DFT results

Calculations on a Zn atom (bonded to 3 O and 1 H; to 4 O without the defect; 1.64 Å from the defect) at an O vacancy holding two H (charge 0; as two H on metals; the missing O was bonded to 4 Zn; nearest metals Zn at 1.6 Å, Zn at 2.1 Å, Zn at 2.1 Å, Zn at 2.7 Å and Zn at 3.5 Å) in amorphous Ga-Zn-O with Ga:Zn = 1:5 with r²SCAN (remark: such values missed their lab check; a learned potential made the glass; includes a lasting rearrangement of the glass) yield a ⁶⁷Zn quadrupole coupling constant (C_Q) of 15.8 MHz and a quadrupolar asymmetry parameter ηQ of 0.17.
Calculations on the reaction Ir(CH2CHCHCH2)(Cp)* → Ir(Cp)* + CH2CHCHCH2* on Ir(211) precovered with 7.7 CO per nm² (surface cell area 1.82 nm²) with harmonic transition-state theory on optB88-vdW//rev-vdW-DF2 (remark: the same calculation in rev-vdW-DF2 missed its lab check on clean surfaces' barriers; the saddle has no imaginary mode on a rigid slab; may be too fast, as any rise to the separated fragments isn't counted) yield a 200 °C forward rate constant, log10(k/s⁻¹) of 9.6, a 300 °C forward rate constant, log10(k/s⁻¹) of 10.1, a 400 °C forward rate constant, log10(k/s⁻¹) of 10.5 and a log10 γ (reaction probability per gas-phase collision with the surface, no blocking by the layer, 300 °C) of 0.0.
Calculations on amorphous Ru36Al54N10 (a-Ru36Al54N10) (melt-quench model) with GGA-PBEsol (remark: a learned potential made the glass) yield a Fermi-level density of states of 0.45 states/(eV atom).
With HSE, we obtain for Ca/W co-substituted Hf0.5Zr0.5O2 (monoclinic, P21/c) with cation fractions of 3.12% and 3.12%, respectively (fully relaxed Hf15Zr15CaWO64 supercell, one special quasi-random structure) (remark: not checked against measurements) an average ion-clamped dielectric constant ε∞ of 4.41.